compound & space group & theory & theoretical density [g/cm³] & cohesive energy of the solid [eV/atom] & D(E$_F$) [per eV per atom] \\
\hline
ScRh2Sn & Fm-3m & DFT-r2SCAN & 9.33 & 5.46 & 0.49 \\